We ran r²SCAN+rVV10 on F7GeLiMn [P2, monoclinic] (remark: the magnetic order is undecided) and found that its net magnetization is 0.00 μ_B/atom.

We ran r2SCAN on NbSb2Sn3Th3 [P63/mcm, hexagonal] and found that its density is 9.57 g/cc, its E_hull (compound itself excluded from the hull) is 92 meV per atom, its atomisation energy per atom is 5.00 eV per atom and its D(EF) is 0.57 per eV per atom.

We ran r2SCAN on Co3CuNiPt [C2, monoclinic] and found that its volume is 11.8 Å³ per atom.

When AgPPt5 [P4/mmm, tetragonal] is calculated with r2SCAN, the formation energy is -0.22 eV per atom.

We ran r2SCAN on Li2FeMoO6 [R3] and found that its net magnetization is 0.00 μ_B/atom.

When Be2NF [R-3m] is calculated with HSE06, the calculated smallest direct gap is 7.07 eV.

We ran r2SCAN on Ga4IrLiPt [P4/mmm, tetragonal] and found that its formation energy is -0.57 eV per atom.

When HMgO4P [P21, monoclinic] is calculated with r2SCAN, the formation energy is -2.35 eV per atom. In the lab, HMgO4P (phase not stated) shows a formation enthalpy of -413.6 kcal/mol (single crystal).

We ran r2SCAN on CrIr2Re2 [P63/mmc, hexagonal] and found that its shear modulus G is 179 GPa and its Young's modulus is 449 GPa.

When Fe3Re2Si [P63/mmc, hexagonal] is calculated with r2SCAN, the net magnetization is 0.00 μ_B/atom.

When Mn4GeAs3 [Pmm2] is calculated with r2SCAN, the density is 6.29 g/cc, the E_hull (compound itself excluded from the hull) is 5 meV per atom, the atomisation energy per atom is 3.54 eV per atom and the D(EF) is 0.40 per eV per atom.

We ran r2SCAN on silver trifluoride [P6322, hexagonal] and found that its ΔE for F2 release is 1.33 eV per molecule and its weight fraction released as F2 in the first step is 11.5 %.

We ran r2SCAN on Cu6NiSn2 (0001) [P3m1, trigonal] (non-spin-polarized) and found that its surface energy γ is 1.28 J/m^2.

We ran r2SCAN on Ba3O3Si [P4/nbm, tetragonal] and found that its E_hull (compound itself excluded from the hull) is 26 meV per atom.

We ran r2SCAN on Bi5Cd4 [R-3m, rhombohedral] and found that its volume is 28.8 Å³ per atom.

When As4CaNa2Zn3 [Imm2, orthorhombic] is calculated with r²SCAN+rVV10, the density is 4.79 g/cc, the E_hull (compound itself excluded from the hull) is 30 meV per atom and the atomisation energy per atom is 2.81 eV per atom.

We ran r²SCAN+U+rVV10 on Cl3CrRb [C2/c, monoclinic] and found that its calculated smallest direct gap is 1.63 eV.

We ran r2SCAN on MnPdRhSn [F-43m, cubic] and found that its net magnetization is 1.15 μ_B/atom.

When AsCsLi2S4 [I-42m, tetragonal] is calculated with r2SCAN, the calculated bandgap is 2.21 eV.

We ran PBE on Ge2LiNi [Cmcm, orthorhombic] and found that its formation energy is -0.30 eV per atom.

We ran r2SCAN on B4Si2U5 [Immm, orthorhombic] and found that its volume is 14.6 Å³ per atom.

When barium polonide [P63/mmc, hexagonal] (non-spin-polarized) is calculated with r2SCAN, the formation energy is -1.73 eV per atom.

We ran r2SCAN on rhodium oxyhydroxide [R3m, rhombohedral] and found that its volume is 9.3 Å³ per atom.

We ran r²SCAN+rVV10 on BiIRa2 [Amm2, orthorhombic] and found that its volume is 45.5 Å³ per atom.

When CrMoO6Y2 [P21/c, monoclinic] is calculated with r2SCAN, the net magnetization is 0.00 μ_B/atom.

When AuC3Na5O9 [P-1, triclinic] is calculated with r2SCAN, the net magnetization is 0.00 μ_B/atom.

When CsMnSbSe3 [Cmc21, orthorhombic] is calculated with r²SCAN+rVV10, the maximum local magnetic moment is 4.20 Bohr magnetons, the saturation magnetic polarisation Js is 0.00 T and the E(lowest non-FM order) − E(FM) is -51 meV per magnetic atom.

When Br6Li2NaSc [C2, monoclinic] is calculated with DD-r²SCANH with spin-orbit coupling, the bandgap difference (lowest direct − fundamental, DD-r2SCANH) is 0.16 eV.

When MnW [Pm-3m, cubic] is calculated with r2SCAN, the density is 14.29 g/cc, the E_hull (compound itself excluded from the hull) is 272 meV per atom, the atomisation energy per atom is 5.33 eV per atom and the D(EF) is 0.88 per eV per atom.

When Zn3Bi2 [Ia-3] (no spin) is calculated with r2SCAN, the formation energy is 0.18 eV per atom.

We ran r2SCAN on Bi2O4Pb2Te [I4/mmm, tetragonal] and found that its formation energy is -1.08 eV per atom.

When Th3Zn2Sn4 [I-42d] is calculated with HSE06, the calculated bandgap is 0.00 eV.